Computed values

Formula & Symmetry & Theory & Lattice constant a [Å] & Lattice constant c [Å] & Density [g/cm³] & Mean distance to the nearest neighbour [Å] & Shortest distance between two atoms [Å] \\
\hline
Zr2VCo3 & P63/mmc & r²SCAN & 5.073 & 7.590 & 8.054 & 2.525 & 2.409 \\